transition-state theory on rev-vdW-DF2//r2SCAN+rVV10 gives tricarbonyl(trimethylenemethane)ruthenium adsorbed on a full inhibitor layer of butylphosphonic acid (bound by BuPO3H2 + OH* → PC4H10O3* + H2O; 3.8 per nm²) on disordered RuO2 adlayer on Ru(0001) with surface OH coverage of 3.8 per nm² (model of native RuOx on Ru) (1.57 nm² cell, gas at 10 Pa) (remark: not checked against measurements; its electronic state is in doubt; one patch of a glass that a learned potential made; with estimated vibrations) a log10(θ) at adsorption-desorption equilibrium for the intact molecule, 250 °C, reactions ignored of -8.9. transition-state theory on optB88-vdW//r2SCAN+rVV10 gives bis(hexafluoroacetylacetonato)copper adsorbed on a full inhibitor layer of (dimethylamino)trimethylsilane (bound by SiMe3(NMe2) → SiC5H14N* + ½ H2; 1.9 per nm²) on clean Ru(0001) (1.57 nm² cell) (remark: not checked against measurements; the adsorbed precursor is ionized, so this holds only at about one per cell; with estimated vibrations) an Arrhenius E_des for intact molecular desorption at 250 °C of 1.52 eV, a log10 of the first-order rate constant for molecular desorption in s⁻¹ at 150 °C of 0.7, a log10 of the first-order rate constant for molecular desorption in s⁻¹ at 250 °C of 4.2 and a log10 of the first-order rate constant for molecular desorption in s⁻¹ at 350 °C of 6.5. transition-state theory on r2SCAN+rVV10 predicts that the reaction Mo(MeCp)(CO)2(NO) → Mo(MeCp)(CO)2(NO)* (between the inhibitors; Mo(MeCp)(CO)2(NO) = dicarbonyl(methylcyclopentadienyl)(nitrosyl)molybdenum) at a full inhibitor layer of butanethiol (bound by BuSH → C4H9S* + ½ H2; 6.1 per nm²), less one molecule per cell, on clean W(110) (1.48 nm² cell, gas at 10 Pa) (remark: not checked against measurements; from a constrained structure, not a true saddle; the reference layer relaxed to a lower form; the top may be a constrained point on the way into the layer; with estimated vibrations) has an Arrhenius activation energy of the surface reaction starting from the adsorbed state at 250 °C of 1.31 eV, a log₁₀ of the Arrhenius prefactor for the surface reaction starting from the adsorbed state, in s⁻¹, at 250 °C of 12.1, a log10 k_fwd (k_fwd in s⁻¹, adsorbed reactant) at 250 °C of -0.5, a log10(k_rev/s⁻¹) at 250 °C of -14.6 and a log10 of the reactive sticking coefficient at 250 °C of -13.2. HSE06-D3(BJ)//r2SCAN+rVV10 predicts that the reaction Ru(dmbd)(CO)3 → Ru(dmbd)(CO)2* + CO (Ru(dmbd)(CO)3 = tricarbonyl(2,3-dimethylbutadiene)ruthenium) on amorphous Si3N4 functionalized with fluorine at 4.3 atoms/nm² and NH at 4.3 groups/nm² (1.16 nm² cell) (remark: not checked against measurements; its edge-sharing tetrahedra may be unusually reactive; one patch of a glass that a learned potential made; the slab has a lower form) has a reaction energy from the separated reactants to the separated products of 0.58 eV. HSE06-D3(BJ)//r2SCAN+rVV10 predicts that the reaction O-H* + Ru(dmpd)2 → O-Ru(dmpd)* + Hdmpd (Ru(dmpd)2 = bis(2,4-dimethylpentadienyl)ruthenium) on a-Al2O3 (7.2 OH/nm²) (2.22 nm² cell) (remark: not checked against measurements; one patch of a glass that a learned potential made; the slab has a lower form) has an energy of the adsorbed products relative to the separated reactants of -0.31 eV, a reaction energy from the separated reactants to the separated products of 0.32 eV and a desorption energy of the gaseous by-product of 0.63 eV. transition-state theory on optB88-vdW//r2SCAN+rVV10 predicts that the reaction Hf(NMe2)4 → C8H23HfN4* + H* (by C-H scission; Hf(NMe2)4 = tetrakis(dimethylamido)hafnium) at a full inhibitor layer of butylphosphonic acid (bound by BuPO3H2 → PC4H10O3* + ½ H2; 5.4 per nm²), less one molecule per cell, on clean Co(0001) (1.47 nm² cell, gas at 10 Pa) (remark: not checked against measurements; from a constrained structure, not a true saddle; the final products' energy is unknown; with estimated vibrations) has a log10 of the net rate per site in s⁻¹ at 150 °C, ignoring competing reactions of -46.8, a log10 of the net rate per site in s⁻¹ at 250 °C, ignoring competing reactions of -38.9 and a log10 of the net rate per site in s⁻¹ at 350 °C, ignoring competing reactions of -33.5. optB88-vdW//r2SCAN+rVV10 predicts that the reaction O-H* + Hf(OiPr)4 → O-Hf(OiPr)3* + iPrOH (Hf(OiPr)4 = tetraisopropoxohafnium) at a full inhibitor layer of bis(dimethylamino)dimethylsilane (bound by SiMe2(NMe2)2 + H* → SiC4H12N* + C2H7N; 1.7 per nm²), less one molecule per cell, on a-HfO2 (6.7 OH/nm²) (1.19 nm² cell) (remark: not checked against measurements; one patch of a glass that a learned potential made) has a transition-state energy relative to the separated reactants of -1.79 eV, an ETS(inhibited) − ETS(uninhibited), each at its best site of 0.80 eV, an energy of the adsorbed products relative to the separated reactants of -2.41 eV and a reaction energy from the separated reactants to the separated products of -1.57 eV. transition-state theory on optB88-vdW//r2SCAN+rVV10 gives the reaction [C6H6N]* + MoCl5 → Cl* + [C6H6N]MoCl4* at a full inhibitor layer of aniline (bound by aniline → C6H6N* + ½ H2; 3.9 per nm²) on clean Cu(100) (1.01 nm² cell, gas at 10 Pa) (remark: not checked against measurements; from a constrained structure, not a true saddle; the adsorbed precursor is ionized, so this holds only at about one per cell; the top may be a constrained point on the way into the layer; with estimated vibrations) a log10 of the net rate per site in s⁻¹ at 250 °C, ignoring competing reactions of -9.2, a log10 of the net rate per site in s⁻¹ at 400 °C, ignoring competing reactions of -7.2 and a log10 of the net rate per site in s⁻¹ at 550 °C, ignoring competing reactions of -5.9. transition-state theory on optB88-vdW//r2SCAN+rVV10 gives the reaction O-[C3H9Si]* + MoO2Cl2 → O-MoO2Cl* + [C3H9Si]Cl at a full inhibitor layer of (dimethylamino)trimethylsilane (bound by SiMe3(NMe2) + H* → SiC3H9* + C2H7N; 3.0 per nm²) on hydroxylated (-111) surface of monoclinic ZrO2, with 4.5 bridging OH groups per nm² (1.33 nm² cell, gas at 10 Pa) (remark: not checked against measurements; from a constrained structure, not a true saddle; the top may be a constrained point on the way into the layer; with estimated vibrations) a log10 k_fwd (k_fwd in s⁻¹, adsorbed reactant) at 400 °C of 3.0 and a log10 of the reactive sticking coefficient at 400 °C of -11.7. HSE06-D3(BJ)//r2SCAN+rVV10 gives the reaction [C6H5O3P]H* + HfCl4 → [C6H5O3P]HfCl3* + HCl at a full inhibitor layer of phenylphosphonic acid (bound by PhPO3H2 + OH* → PC6H6O3* + H2O; 3.4 per nm²), less one molecule per cell, on a-SiO2 (4.1 OH/nm²) (1.45 nm² cell) (remark: not checked against measurements; one patch of a glass that a learned potential made; the slab has a lower form) a reaction energy from the separated reactants to the separated products of -1.21 eV. RPBE//r2SCAN+rVV10 gives the reaction MoO2Cl2 → MoOCl2* + O* on clean Rh(111) (0.99 nm² cell) (remark: not checked against measurements; its electronic state is in doubt; r2SCAN+rVV10's magnetism here may be an artefact) an energy of the adsorbed products relative to the separated reactants of 0.29 eV. r2SCAN+rVV10 predicts that tetrakis(dimethylamido)hafnium adsorbed on a full inhibitor layer of butylphosphonic acid (bound by BuPO3H2 → PC4H10O3* + H*; 2.8 per nm²), less one molecule per cell, on wurtzite CoO(0001) with 5.7 bridging OH per nm² (a model of cobalt's native oxide) (1.40 nm² cell) (remark: not checked against measurements; includes a rearrangement of the surface) has an adsorption energy of the intact molecule, negative when bound of -1.15 eV. HSE06-D3(BJ)//r2SCAN+rVV10 gives the reaction Cl* + Hf(NEtMe)4 → NEtMe* + HfCl(NEtMe)3 (Hf(NEtMe)4 = tetrakis(ethylmethylamido)hafnium) on 2×1-reconstructed Si(100) with both atoms of each dimer terminated by one Cl apiece (1.18 nm² cell) (remark: not checked against measurements; the gaseous product is hardly bound there) an energy of the adsorbed products relative to the separated reactants of 0.16 eV. RPBE//r2SCAN+rVV10 predicts that bis(ethylcyclopentadienyl)manganese adsorbed on bare TiN(100) (1.16 nm² cell) (remark: not checked against measurements; crowded by its periodic images; the adsorbed molecule has a nearly broken bond; the gas's spin state is unsure) has an adsorption energy of the intact molecule, negative when bound of 0.62 eV. HSE06-D3(BJ)//r2SCAN+rVV10 predicts that the reaction Mo(PhEt)(PhEt·H)* + H2 → MoH(PhEt)(PhEt·H)* + H* (with that H on an atom that held the fragment) on Mo(PhEt)2-exposed amorphous TiO2 (4.1 OH·nm⁻²) carrying O-Mo(PhEt)(PhEt·H)* from reaction with O-H* (1.46 nm² cell) (remark: not checked against measurements; a lower path may exist; one patch of a glass that a learned potential made; the precursor's own reaction is doubtful) has an activation energy from the adsorbed state of 1.29 eV and a transition-state energy relative to the separated reactants of 1.17 eV. transition-state theory on HSE06-D3(BJ)//r2SCAN+rVV10 predicts that the reaction O-H* + Ru(tmm)(CO)3 → O-Ru(CO)3(tmm·H)* (Ru(tmm)(CO)3 = tricarbonyl(trimethylenemethane)ruthenium) at a full inhibitor layer of aniline (bound by aniline + OH* → C6H6N* + H2O; 2.7 per nm²) on Mo native oxide, modeled as a-MoO3 with 4.1 OH/nm² (1.46 nm² cell, gas at 10 Pa) (remark: not checked against measurements; a surface atom is drawn up, over an unknown barrier; from a constrained structure, not a true saddle; one patch of a glass that a learned potential made; with estimated vibrations) has a log10 k_fwd (k_fwd in s⁻¹, adsorbed reactant) at 250 °C of 0.0. transition-state theory on rev-vdW-DF2//r2SCAN+rVV10 predicts that the reaction [C4H9S]* + InCp → C5H5* + [C4H9S]In (InCp = (cyclopentadienyl)indium) at a full inhibitor layer of butanethiol (bound by BuSH → C4H9S* + ½ H2; 5.9 per nm²) on clean Mo(110) (1.54 nm² cell, gas at 10 Pa) (remark: not checked against measurements; a higher saddle may lie on the way; an unconfirmed saddle; the separated products may be too high; with estimated vibrations) has a log10 of the net rate per site in s⁻¹ at 150 °C, ignoring competing reactions of -25.7, a log10 of the net rate per site in s⁻¹ at 250 °C, ignoring competing reactions of -20.9 and a log10 of the net rate per site in s⁻¹ at 350 °C, ignoring competing reactions of -17.5. transition-state theory on HSE06-D3(BJ)//r2SCAN+rVV10 gives H2 adsorbed on amorphous Ta2O5 with 4.7 OH per nm², carrying the product of O-H* + MoO2(acac)2 → O-MoO2(acac)* + Hacac (1.27 nm² cell) (remark: not checked against measurements; one patch of a glass that a learned potential made; the precursor's own reaction is doubtful; the reference surface relaxed to a lower form; the slab has a lower form) an Arrhenius E_des for intact molecular desorption at 250 °C of 0.05 eV, a log10 of the first-order rate constant for molecular desorption in s⁻¹ at 150 °C of 12.7, a log10 of the first-order rate constant for molecular desorption in s⁻¹ at 250 °C of 12.8, a log10 of the first-order rate constant for molecular desorption in s⁻¹ at 350 °C of 12.9 and a log10 of the first-order rate constant for molecular desorption in s⁻¹ at 450 °C of 12.9. transition-state theory on optB88-vdW//r2SCAN+rVV10 gives the reaction [C6H5N]H* + Hf(NMe2)4 → [C6H5N]Hf(NMe2)3* + HNMe2 (Hf(NMe2)4 = tetrakis(dimethylamido)hafnium) at a full inhibitor layer of aniline (bound by aniline + OH* → C6H6N* + H2O; 4.9 per nm²) on hydroxylated (0001) surface of wurtzite ZnO with 5.6 bridging OH groups per nm² (1.44 nm² cell, gas at 10 Pa) (remark: not checked against measurements; from a constrained structure, not a true saddle; the polar slab has an unscreened field; with estimated vibrations) a log10 k_fwd (k_fwd in s⁻¹, adsorbed reactant) at 250 °C of -66.6. r2SCAN+rVV10 gives the reaction Hf(NMe2)4 → C8H23HfN4* + H* (by C-H scission; Hf(NMe2)4 = tetrakis(dimethylamido)hafnium) at a full inhibitor layer of aniline (bound by aniline → C6H6N* + ½ H2; 3.4 per nm²) on W-terminated WC(0001), bare (0.88 nm² cell) (remark: not checked against measurements; from a constrained structure, not a true saddle; the layer has a lower form) a transition-state energy relative to the separated reactants of 1.25 eV and an ETS(inhibited) − ETS(uninhibited), each at its best site of 4.60 eV. transition-state theory on optB88-vdW//r2SCAN+rVV10 predicts that the reaction C2H3O2* + H2 → AcOH + H* at a full inhibitor layer of acetic acid (bound by AcOH → C2H3O2* + ½ H2; 5.2 per nm²) on pristine cubic TaN(100), distorted (1.54 nm² cell, gas at 10 Pa) (remark: r2SCAN+rVV10 missed its lab check on layers' densities and losses; a structure isn't fully relaxed; the ideal slab's distortion is peculiar to this cell; the top comes before the co-reactant splits) has a log10 of the net rate per site in s⁻¹ at 150 °C, ignoring competing reactions of -26.2, a log10 of the net rate per site in s⁻¹ at 250 °C, ignoring competing reactions of -19.6, a log10 of the net rate per site in s⁻¹ at 350 °C, ignoring competing reactions of -15.2 and a log10 of the net rate per site in s⁻¹ at 450 °C, ignoring competing reactions of -12.1.